Relaxed structures from a DFT study of these cases:
- an O vacancy with added H near the interface of SiO2 on Si(001)
- an O vacancy near the interface of SiO2 on Si(001)

They can include metastable forms and reference structures, such as a clean host or a free molecule. Learned potentials proposed many of the starting structures, and made any amorphous part.

A periodic cell (H7O85Si166, net moment 1 μB), relaxed in r2SCAN:
258
Lattice="12.1738 0 0 0 12.1738 0 -0.3008 0.1299 29.8115" pbc="T T T"
O 5.971 6.066 0.098
Si 9.36 11.251 0.099
O 3.806 1.388 0.207
Si 2.464 8.945 0.4
Si 2.256 0.925 0.543
O 10.42 10.092 0.469
Si 4.482 5.549 0.636
Si 11.727 7.676 0.627
Si 7.116 10.566 0.621
Si 5.287 1.918 0.692
Si 11.909 3.909 0.73
Si 7.461 6.61 0.666
Si 9.56 3.283 0.89
O 9.877 0.307 1.001
Si 2.323 10.98 1.677
Si 3.519 7.338 1.823
Si 6.114 0.078 1.919
Si 7.206 8.587 1.924
Si 10.908 9.434 1.915
Si 1.115 2.437 1.952
Si 8.414 4.963 2.033
Si 12.102 5.869 1.981
Si 4.822 3.733 2.067
Si 9.662 1.393 2.213
Si 4.174 11.561 3.143
Si 5.328 8.011 3.236
Si 0.514 10.419 3.16
Si 2.92 3.143 3.316
Si 1.764 6.643 3.258
Si 9.04 9.095 3.324
Si 7.805 0.689 3.43
Si 11.58 1.783 3.448
Si 6.642 4.284 3.408
Si 10.247 5.556 3.385
Si 1.125 8.553 4.541
Si 3.545 1.221 4.561
Si 5.993 6.181 4.638
Si 4.753 9.806 4.626
Si 10.874 3.681 4.693
Si 2.364 4.921 4.722
Si 8.442 10.963 4.667
Si 12.125 12.111 4.723
Si 7.205 2.482 4.786
Si 9.652 7.347 4.756
Si 1.779 0.613 6.019
Si 5.331 1.838 6.02
Si 0.519 4.31 6.046
Si 4.201 5.535 6.037
Si 11.521 7.977 6.018
Si 2.93 9.161 5.971
Si 6.595 10.372 6.01
Si 10.259 11.561 6.049
Si 9.062 3.075 6.079
Si 7.8 6.739 6.056
Si 9.664 1.233 7.403
Si 1.141 2.46 7.368
Si 4.775 3.683 7.379
Si 8.427 4.907 7.413
Si -0.075 6.142 7.39
Si 3.567 7.36 7.378
Si 7.203 8.562 7.407
Si 10.88 9.761 7.421
Si 2.359 10.97 7.383
Si 5.984 12.199 7.379
Si 7.814 0.646 8.742
Si 11.492 1.863 8.744
Si 2.955 3.088 8.738
Si 10.268 5.528 8.748
Si 1.752 6.735 8.747
Si 6.596 4.28 8.758
Si 5.388 7.944 8.769
Si 9.039 9.148 8.77
Si 0.533 10.399 8.763
Si 4.173 11.578 8.751
Si -0.074 0.061 10.12
Si 3.562 1.257 10.09
Si 7.22 2.47 10.123
Si 10.894 3.699 10.106
Si 2.369 4.91 10.111
Si 5.985 6.099 10.136
Si 9.635 7.311 10.135
Si 1.127 8.554 10.102
Si 4.788 9.771 10.122
Si 8.428 10.998 10.1
Si 10.253 11.626 11.448
Si 1.751 0.676 11.482
Si 5.374 1.864 11.463
Si 9.057 3.112 11.466
Si 0.565 4.287 11.472
Si 4.164 5.506 11.524
Si 7.814 6.687 11.511
Si 11.476 7.93 11.46
Si 2.955 9.143 11.454
Si 6.609 10.401 11.474
Si 5.991 0.063 12.833
Si 9.669 1.295 12.807
Si -0.04 6.106 12.815
Si 7.195 8.553 12.804
Si 10.832 9.774 12.767
Si 2.344 10.978 12.766
Si 1.188 2.498 12.895
Si 4.773 3.658 12.875
Si 8.444 4.874 12.923
Si 3.545 7.354 12.872
Si 9.002 9.202 14.134
Si 0.507 10.345 14.073
Si 4.143 11.568 14.146
Si 7.823 0.765 14.16
Si 11.489 1.893 14.182
Si 10.355 5.51 14.201
Si 5.391 7.977 14.197
Si 3.014 3.05 14.339
Si 6.567 4.239 14.276
Si 1.733 6.709 14.25
Si 8.371 11.084 15.434
Si -0.089 12.167 15.405
Si 5.995 6.155 15.53
Si 9.748 7.41 15.457
Si 1.075 8.575 15.533
Si 3.592 1.118 15.647
Si 10.911 3.672 15.618
Si 4.791 9.796 15.566
Si 7.148 2.423 15.741
Si 2.438 4.941 15.673
Si 7.983 6.586 16.681
Si 10.285 11.47 16.704
Si 1.778 0.106 16.809
Si 2.846 9.36 16.825
Si 6.459 10.941 16.795
Si 8.897 3.558 16.894
Si 11.301 8.502 16.88
Si 5.554 1.062 17.006
Si 0.588 4.313 16.977
Si 4.295 5.581 17.041
O 8.423 5.098 17.212
O 10.735 9.986 17.223
O 2.325 10.824 17.327
H 4.756 4.346 17.745
O 0.009 5.636 17.707
H 10.048 0.177 17.878
O 7.869 7.642 17.918
O 1.25 0.751 18.209
O 1.087 3.337 18.181
O 3.076 8.431 18.172
O 6.911 10.175 18.193
O 9.162 2.96 18.389
O 11.517 7.969 18.402
Si 4.153 7.311 18.673
Si 7.044 8.685 18.824
Si 1.6 2.079 19.041
Si 11.642 6.468 18.981
O 5.55 8.088 18.964
Si 4.626 1.344 19.209
O 3.208 2.166 19.229
H 10.334 6.003 19.424
O 4.366 12.017 19.817
Si 9.26 3.4 19.951
O 5.594 2.163 20.223
O 0.556 6.435 20.171
O 3.737 6.734 20.154
O 7.847 8.79 20.218
O 10.86 3.474 20.311
O 8.468 4.786 20.333
O 0.821 1.969 20.458
H 2.164 10.998 20.572
O 6.061 5.669 20.798
O 7.838 1.129 21.028
O 10.548 0.947 21.072
Si 11.553 2.243 21.125
Si 3.487 11.386 21.053
H 2.437 8.107 21.19
O 8.944 11.009 21.183
Si 4.724 6.358 21.403
Si 6.551 1.97 21.512
Si 7.324 4.932 21.477
Si 9.131 0.366 21.632
Si 8.17 9.639 21.555
Si 0.611 6.967 21.693
O 4.227 10.088 21.678
O 1.807 8.031 21.912
O 6.918 3.458 22.044
O 11.374 7.665 22.058
O 3.35 0.345 22.206
O 5.145 7.704 22.186
O 6.755 9.875 22.296
O 4.003 5.267 22.35
O 0.788 5.664 22.636
O 9.144 8.874 22.57
Si 5.281 9.269 22.578
O 5.836 1.123 22.696
O 11.758 2.671 22.67
O 7.792 5.844 22.738
O 9.043 0.558 23.237
Si 4.302 1.156 23.224
O 3.843 2.7 23.165
O 9.928 4.515 23.166
Si 10.419 8.178 23.243
Si 3.853 4.243 23.595
Si 10.989 3.496 23.83
Si 8.954 5.618 23.845
O 9.822 6.948 24.124
Si 1.057 5.309 24.18
O 11.278 9.132 24.238
O 5.015 9.426 24.176
O 2.444 4.519 24.321
O 11.295 0.218 24.453
Si 9.848 0.924 24.579
O 4.22 0.468 24.694
O -0.114 4.32 24.715
O 5.033 4.493 24.685
O 10.116 2.505 24.753
O 1.099 6.672 25.029
O 1.686 11.983 24.974
O 4.8 7.041 25.114
O 8.36 5.089 25.243
Si 5.436 8.493 25.437
O 7.061 8.472 25.605
Si 0.208 12.15 25.612
Si 11.166 9.372 25.846
Si 3.072 12.273 25.773
O 9.045 0.426 25.867
Si 4.938 5.613 25.855
O 9.574 9.418 26.1
O -0.263 10.748 26.31
Si 1.103 7.376 26.481
O 2.251 8.518 26.494
O 0.298 1.315 26.565
Si 8.059 9.256 26.621
O 2.893 1.387 26.747
Si 7.741 5.071 26.729
O 6.273 5.744 26.744
O 11.852 8.137 26.658
O 3.31 10.998 26.732
O 3.67 5.256 26.771
O 7.439 10.743 26.808
O 4.812 8.961 26.861
O 7.451 3.552 27.181
Si 3.32 9.468 27.247
Si 8.266 12.088 27.167
Si 1.538 1.928 27.461
O 1.737 3.549 27.609
O 1.375 6.205 27.588
O 7.264 1.034 27.741
O 8.73 5.881 27.732
Si 2.467 5.005 27.81
O 8.156 8.471 28.029
O 9.316 11.726 28.344
Si 7.278 2.511 28.396
Si 8.733 7.145 28.782
O 3.021 9.367 28.838
O 1.25 1.217 28.89
H -0.165 4.277 29.133
O 5.885 2.604 29.233
H 6.025 10.482 29.191
O 8.554 2.791 29.343
O 3.149 5.151 29.276
O 10.262 7.417 29.316
O 0.667 8.453 29.808

A periodic cell (H7O85Si166, net moment 1 μB), relaxed in r2SCAN:
258
Lattice="12.1738 0 0 0 12.1738 0 -0.3008 0.1299 29.8115" pbc="T T T"
O 0.968 8.331 0
O 5.974 6.076 0.098
Si 9.356 11.253 0.103
O 3.818 1.396 0.199
Si 2.466 8.949 0.399
Si 2.268 0.93 0.532
O 10.415 10.095 0.475
Si 4.486 5.557 0.637
Si 11.729 7.684 0.632
Si 7.112 10.568 0.621
Si 5.3 1.93 0.678
Si 11.909 3.913 0.727
Si 7.462 6.62 0.669
Si 9.561 3.289 0.886
O 9.87 0.311 1.004
Si 2.325 10.986 1.673
Si 3.517 7.342 1.824
Si 6.114 0.086 1.913
Si 1.116 2.436 1.943
Si 7.201 8.592 1.928
Si 10.905 9.438 1.92
Si 8.412 4.967 2.031
Si 12.099 5.872 1.98
Si 4.825 3.737 2.062
Si 9.658 1.399 2.212
Si 4.173 11.565 3.14
Si 5.324 8.012 3.24
Si 0.514 10.422 3.158
Si 2.92 3.141 3.309
Si 1.761 6.643 3.258
Si 9.036 9.097 3.328
Si 7.801 0.692 3.429
Si 11.579 1.784 3.443
Si 6.641 4.286 3.408
Si 10.244 5.557 3.384
Si 1.117 8.552 4.539
Si 3.539 1.22 4.56
Si 5.986 6.18 4.641
Si 4.745 9.807 4.626
Si 10.868 3.678 4.69
Si 2.358 4.916 4.718
Si 8.433 10.964 4.668
Si 12.117 12.111 4.72
Si 7.196 2.482 4.787
Si 9.643 7.345 4.757
Si 1.77 0.609 6.017
Si 5.322 1.834 6.021
Si 0.512 4.305 6.043
Si 4.192 5.528 6.037
Si 11.513 7.974 6.016
Si 2.921 9.158 5.97
Si 6.585 10.37 6.012
Si 10.251 11.558 6.046
Si 9.056 3.072 6.078
Si 7.792 6.737 6.059
Si 9.654 1.228 7.401
Si 1.127 2.453 7.367
Si 4.762 3.675 7.383
Si 8.416 4.902 7.413
Si 12.087 6.135 7.387
Si 3.553 7.352 7.376
Si 7.192 8.56 7.411
Si 10.866 9.756 7.419
Si 2.343 10.963 7.382
Si 5.971 12.194 7.382
Si 7.805 0.638 8.74
Si 11.479 1.854 8.746
Si 2.938 3.078 8.739
Si 10.257 5.521 8.748
Si 1.736 6.726 8.746
Si 6.585 4.27 8.759
Si 5.373 7.934 8.767
Si 9.029 9.146 8.775
Si 0.516 10.391 8.763
Si 4.155 11.57 8.751
Si -0.093 0.05 10.124
Si 3.536 1.244 10.093
Si 7.209 2.458 10.122
Si 10.879 3.69 10.107
Si 2.346 4.898 10.111
Si 5.968 6.088 10.135
Si 9.619 7.302 10.136
Si 1.103 8.542 10.099
Si 4.765 9.758 10.117
Si 8.418 10.997 10.107
Si 2.928 9.133 11.449
Si 1.724 0.662 11.493
Si 5.358 1.846 11.452
Si 9.044 3.1 11.469
Si 0.544 4.273 11.48
Si 4.141 5.494 11.518
Si 7.798 6.672 11.51
Si 11.457 7.916 11.466
Si 6.59 10.384 11.461
Si 10.242 11.624 11.467
Si 9.669 1.302 12.832
Si -0.066 6.089 12.826
Si 7.17 8.539 12.793
Si 10.81 9.758 12.776
Si 2.312 10.958 12.774
Si 5.964 12.212 12.816
Si 1.159 2.484 12.909
Si 4.754 3.638 12.857
Si 8.424 4.856 12.925
Si 3.508 7.341 12.861
Si 7.801 0.733 14.133
Si 8.973 9.178 14.133
Si 0.477 10.324 14.094
Si 4.12 11.546 14.139
Si 11.476 1.915 14.247
Si 10.329 5.491 14.217
Si 5.355 7.966 14.17
Si 3.004 3.024 14.323
Si 6.538 4.221 14.262
Si 1.706 6.694 14.257
Si 8.347 11.064 15.421
Si -0.12 12.15 15.429
Si 5.945 6.145 15.496
Si 9.694 7.38 15.464
Si 3.566 1.095 15.639
Si 2.44 4.911 15.649
Si 1.025 8.543 15.56
Si 4.755 9.769 15.555
Si 7.094 2.371 15.699
Si 10.892 3.711 15.707
Si 7.911 6.549 16.666
Si 10.25 11.434 16.717
Si 1.76 0.083 16.814
Si 2.812 9.332 16.824
Si 6.433 10.909 16.771
Si 8.804 3.486 16.876
Si 11.232 8.449 16.904
Si 5.527 1.028 16.994
Si 0.641 4.356 17.035
Si 4.274 5.572 17.03
O 8.259 5.02 17.157
O 10.686 9.945 17.235
O 2.311 10.803 17.326
H 4.754 4.336 17.722
O 0.362 5.746 17.83
H 10.002 0.138 17.892
O 7.819 7.568 17.938
O 1.264 0.726 18.226
O 1.084 3.307 18.202
O 3.04 8.409 18.17
O 6.912 10.138 18.155
O 9 2.921 18.413
O 11.368 7.897 18.432
H 10.204 5.099 18.733
Si 4.122 7.295 18.672
Si 7.015 8.658 18.812
O 5.508 8.102 18.955
Si 1.611 2.053 19.061
Si 11.896 6.527 19.116
Si 4.647 1.326 19.211
O 3.22 2.138 19.262
Si 9.585 4.005 19.491
O 4.397 11.991 19.817
O 3.745 6.68 20.135
O 5.649 2.126 20.205
O 0.889 6.855 20.204
O 7.82 8.796 20.204
O 10.77 3.336 20.336
O 8.452 4.642 20.433
O 0.817 1.945 20.467
H 2.181 11.01 20.59
O 6.098 5.714 20.772
O 10.607 0.833 21.115
O 8.034 1.482 21.085
Si 11.536 2.169 21.131
O 8.71 11.139 21.089
Si 3.518 11.383 21.055
Si 4.73 6.345 21.382
Si 6.584 2.039 21.522
Si 7.301 4.938 21.51
Si 8.135 9.688 21.514
Si 9.124 0.419 21.633
O 4.2 10.051 21.687
Si 0.767 7.122 21.795
H 2.361 8.715 21.755
O 6.766 3.531 22.12
O 11.484 7.784 22.056
O 3.404 0.335 22.211
O 5.129 7.68 22.196
O 4.051 5.223 22.324
O 1.99 8.036 22.324
O 6.744 9.828 22.32
O 9.242 9.026 22.467
O 0.825 5.721 22.61
Si 5.268 9.235 22.591
O 5.903 1.09 22.657
O 11.744 2.67 22.651
O 7.796 5.875 22.739
Si 4.374 1.134 23.223
O 3.912 2.675 23.181
O 9.953 4.569 23.163
Si 10.459 8.275 23.194
O 9.05 0.486 23.251
Si 3.896 4.226 23.584
Si 10.987 3.511 23.803
Si 8.979 5.679 23.827
O 9.821 7.04 24.037
Si 1.087 5.308 24.148
O 11.289 9.205 24.235
O 5.001 9.421 24.186
O 2.469 4.505 24.277
O 11.326 0.246 24.445
Si 9.865 0.921 24.569
O 4.271 0.446 24.693
O 10.093 2.515 24.706
O -0.088 4.316 24.672
O 5.055 4.495 24.691
O 1.123 6.653 25.028
O 1.716 11.991 24.967
O 4.816 7.044 25.119
O 8.41 5.168 25.245
Si 5.445 8.495 25.446
O 7.072 8.487 25.601
Si 0.236 12.168 25.604
Si 11.183 9.399 25.847
Si 3.105 12.275 25.766
O 9.088 0.436 25.878
Si 4.954 5.616 25.857
O 9.591 9.426 26.112
O -0.244 10.774 26.316
O 0.328 1.335 26.55
Si 1.122 7.379 26.467
O 2.27 8.521 26.481
O 11.874 8.15 26.632
Si 8.071 9.27 26.62
O 2.924 1.397 26.732
Si 7.767 5.095 26.721
O 6.291 5.749 26.744
O 3.326 11.003 26.734
O 3.682 5.261 26.767
O 7.454 10.76 26.797
O 4.826 8.964 26.872
O 7.487 3.567 27.158
Si 3.331 9.471 27.247
Si 8.284 12.1 27.163
Si 1.569 1.937 27.449
O 1.757 3.557 27.604
O 1.388 6.217 27.587
O 7.279 1.051 27.721
O 8.742 5.894 27.745
Si 2.479 5.015 27.807
O 8.156 8.485 28.03
Si 7.293 2.529 28.376
O 9.318 11.732 28.35
Si 8.736 7.162 28.788
O 3.021 9.369 28.835
O 1.273 1.218 28.874
H -0.164 4.282 29.129
O 5.897 2.617 29.216
H 6.024 10.483 29.189
O 8.562 2.803 29.334
O 3.157 5.16 29.274
O 10.266 7.434 29.318

A periodic cell (H7O85Si166, charge -1), relaxed in r2SCAN:
258
Lattice="12.1738 0 0 0 12.1738 0 -0.3008 0.1299 29.8115" pbc="T T T"
O 5.985 6.075 0.087
Si 9.361 11.256 0.112
O 3.814 1.397 0.188
Si 2.467 8.958 0.412
Si 2.265 0.932 0.543
O 10.418 10.094 0.471
Si 4.5 5.564 0.647
Si 11.74 7.688 0.628
Si 7.116 10.576 0.629
Si 5.289 1.925 0.697
Si 11.912 3.91 0.732
Si 7.468 6.623 0.679
Si 9.563 3.292 0.888
O 9.888 0.322 0.99
Si 2.324 10.99 1.68
Si 3.525 7.347 1.826
Si 6.113 0.086 1.926
Si 7.205 8.597 1.93
Si 10.913 9.437 1.921
Si 1.122 2.438 1.952
Si 8.418 4.969 2.037
Si 12.107 5.874 1.974
Si 4.826 3.74 2.067
Si 9.664 1.402 2.211
Si 4.173 11.562 3.147
Si 5.33 8.011 3.242
Si 0.515 10.421 3.162
Si 2.925 3.141 3.315
Si 1.766 6.643 3.254
Si 9.043 9.095 3.328
Si 7.811 0.69 3.431
Si 11.582 1.786 3.447
Si 6.646 4.287 3.412
Si 10.256 5.556 3.385
Si 1.124 8.549 4.542
Si 3.547 1.221 4.567
Si 5.993 6.18 4.648
Si 4.752 9.804 4.634
Si 10.881 3.679 4.697
Si 2.365 4.918 4.722
Si 8.442 10.961 4.671
Si 12.125 12.112 4.723
Si 7.208 2.482 4.791
Si 9.651 7.343 4.759
Si 1.78 0.609 6.021
Si 5.336 1.829 6.026
Si 4.2 5.527 6.043
Si 11.522 7.969 6.02
Si 2.929 9.151 5.976
Si 6.594 10.363 6.016
Si 9.066 3.07 6.083
Si 0.526 4.303 6.054
Si 7.801 6.729 6.064
Si 10.262 11.554 6.051
Si 9.666 1.224 7.402
Si 1.145 2.451 7.374
Si 4.773 3.672 7.379
Si 8.428 4.898 7.417
Si -0.074 6.135 7.392
Si 3.563 7.351 7.377
Si 7.2 8.553 7.408
Si 10.878 9.75 7.423
Si 2.356 10.962 7.377
Si 5.987 12.189 7.379
Si 7.82 0.628 8.741
Si 11.494 1.85 8.75
Si 2.957 3.068 8.749
Si 4.169 11.566 8.748
Si 6.595 4.264 8.758
Si 10.27 5.513 8.753
Si 1.749 6.72 8.752
Si 5.383 7.93 8.769
Si 9.037 9.133 8.774
Si 0.533 10.385 8.764
Si -0.075 0.044 10.125
Si 3.559 1.232 10.107
Si 7.224 2.449 10.121
Si 10.895 3.685 10.112
Si 2.366 4.893 10.121
Si 5.978 6.084 10.139
Si 9.633 7.294 10.14
Si 1.124 8.539 10.107
Si 4.776 9.757 10.125
Si 8.429 10.98 10.107
Si 1.747 0.641 11.495
Si 5.388 1.834 11.459
Si 9.057 3.085 11.46
Si 0.564 4.258 11.479
Si 4.163 5.485 11.529
Si 7.806 6.665 11.506
Si 11.476 7.91 11.461
Si 2.95 9.123 11.464
Si 6.601 10.384 11.468
Si 10.256 11.603 11.451
Si 9.673 1.272 12.809
Si -0.034 6.087 12.814
Si 7.171 8.53 12.787
Si 10.832 9.75 12.777
Si 2.325 10.941 12.794
Si 5.996 12.212 12.841
Si 1.185 2.465 12.904
Si 4.792 3.627 12.854
Si 8.441 4.848 12.912
Si 3.536 7.33 12.879
Si 8.973 9.191 14.114
Si 0.487 10.297 14.128
Si 7.837 0.728 14.178
Si 11.494 1.838 14.207
Si 10.351 5.486 14.188
Si 5.383 7.952 14.204
Si 4.141 11.538 14.151
Si 3.042 2.994 14.315
Si 6.576 4.209 14.281
Si 1.726 6.681 14.276
Si 9.689 7.384 15.414
Si 5.991 6.123 15.529
Si 8.371 11.045 15.455
Si -0.106 12.121 15.465
Si 10.917 3.652 15.592
Si 2.496 4.887 15.626
Si 1.035 8.515 15.605
Si 4.769 9.767 15.576
Si 3.583 1.089 15.653
Si 7.15 2.384 15.752
Si 7.958 6.568 16.686
Si 1.778 0.075 16.835
Si 8.899 3.552 16.844
Si 2.826 9.343 16.843
Si 6.441 10.914 16.79
Si 10.27 11.398 16.759
Si 0.667 4.213 16.881
Si 11.189 8.435 16.873
Si 5.555 1.03 17
Si 4.305 5.548 17.046
O 8.434 5.09 17.277
O 10.716 9.919 17.343
O 2.323 10.8 17.387
O 0.207 5.63 17.609
H 4.782 4.348 17.802
H 10.016 0.1 17.936
O 7.865 7.593 17.965
O 1.057 3.327 18.207
O 3.067 8.412 18.199
O 6.904 10.148 18.196
O 1.277 0.734 18.253
O 9.268 3.055 18.411
O 11.165 7.738 18.411
Si 4.157 7.297 18.659
Si 11.661 6.301 18.829
Si 7.042 8.67 18.834
H 10.314 5.383 18.985
O 5.549 8.068 19.005
Si 1.614 2.076 19.055
Si 4.641 1.353 19.191
O 3.219 2.182 19.267
Si 9.619 4.05 19.602
O 4.386 12.034 19.83
O 5.641 2.169 20.193
O 0.178 6.157 20.237
O 3.712 6.726 20.156
O 7.851 8.819 20.233
O 8.451 4.742 20.416
O 0.819 2.011 20.477
O 10.818 3.491 20.466
H 2.147 11.072 20.576
O 6.084 5.751 20.788
H 2.374 7.777 20.953
O 10.598 0.941 21.117
O 8.029 1.514 21.06
O 8.739 11.177 21.116
Si 3.482 11.421 21.051
Si 11.572 2.24 21.186
Si 4.72 6.387 21.398
Si 6.571 2.059 21.502
Si 7.286 4.979 21.525
O 1.623 8.011 21.518
Si 8.122 9.737 21.534
Si 9.128 0.473 21.637
Si 0.457 6.918 21.655
O 4.183 10.112 21.697
O 6.792 3.553 22.096
O 11.276 7.668 22.071
O 3.378 0.382 22.209
O 5.093 7.729 22.202
O 4.03 5.272 22.339
O 6.713 9.889 22.299
O 5.897 1.117 22.643
O 9.179 9.085 22.553
Si 5.239 9.295 22.59
O 11.773 2.713 22.714
O 0.783 5.705 22.661
O 7.796 5.893 22.753
Si 4.365 1.163 23.213
O 3.929 2.714 23.168
O 9.969 4.617 23.21
O 9.049 0.561 23.251
Si 10.37 8.277 23.253
Si 3.89 4.256 23.593
Si 10.995 3.549 23.864
Si 8.947 5.688 23.879
O 9.725 7.075 24.136
Si 1.083 5.33 24.199
O 11.298 9.178 24.229
O 4.996 9.456 24.19
O 2.456 4.511 24.28
O 11.322 0.276 24.442
Si 9.862 0.951 24.587
O 4.27 0.479 24.683
O 10.092 2.545 24.743
O 5.051 4.535 24.69
O -0.095 4.355 24.75
O 1.156 6.694 25.038
O 1.718 12.014 24.956
O 4.812 7.076 25.113
O 8.357 5.128 25.258
Si 5.446 8.527 25.447
O 7.074 8.508 25.588
Si 0.24 12.191 25.598
Si 3.107 0.124 25.762
Si 11.188 9.409 25.844
O 9.084 0.444 25.88
Si 4.943 5.652 25.864
O 9.594 9.446 26.09
O -0.238 10.788 26.291
O 0.331 1.353 26.546
Si 1.131 7.404 26.493
O 2.276 8.546 26.496
O 11.877 8.167 26.635
Si 8.077 9.279 26.617
O 2.923 1.418 26.724
O 3.658 5.292 26.748
O 3.333 11.022 26.72
Si 7.736 5.097 26.753
O 6.273 5.783 26.756
O 7.457 10.768 26.788
O 4.832 8.989 26.874
O 7.434 3.576 27.177
Si 8.284 12.106 27.174
Si 3.339 9.499 27.264
Si 1.571 1.95 27.46
O 1.76 3.572 27.597
O 1.381 6.229 27.595
O 7.276 1.058 27.716
O 8.736 5.899 27.741
Si 2.479 5.029 27.819
O 8.169 8.482 28.012
O 9.321 11.73 28.349
Si 7.279 2.527 28.397
Si 8.743 7.166 28.798
O 3.029 9.398 28.843
O 1.275 1.222 28.872
H -0.161 4.27 29.13
O 5.884 2.604 29.224
H 6.041 10.497 29.187
O 8.56 2.809 29.326
O 3.175 5.17 29.266
O 10.279 7.441 29.299
O 0.677 8.464 29.789
